compound; case; functional; remark; result
elementary step CH2CH(CH)O* + * → CH2CH(C)O* + H* on Mo(321); -; r²SCAN+rVV10//rev-vdW-DF2; the same calculation in rev-vdW-DF2 missed its lab check; E_TS − E_IS, with the adsorbed reactant as initial state 0.29 eV
the reaction CH3OH* → CH3* + OH* on Rh(111) precovered with 9.9 CO per nm²; 1.01 nm² cell; r²SCAN+rVV10//rev-vdW-DF2; "the same calculation in rev-vdW-DF2 missed its lab check on clean surfaces' barriers; the barrier may be too high, as the path starts above the reactants' lowest state; the slab's lower magnetic state isn't used"; "E_TS − E_IS, with the adsorbed reactant as initial state 2.18 eV; reverse activation energy relative to the separately adsorbed products 1.73 eV; transition-state energy relative to the gas-phase reactant 1.19 eV; change in transition-state energy from the clean surface, with both energies relative to the gas 0.09 eV"
elementary step CH3C* + * → CH2C* + H* on Ru(10-11); -; RPBE//rev-vdW-DF2; -; E_TS − E_IS, with the adsorbed reactant as initial state 0.72 eV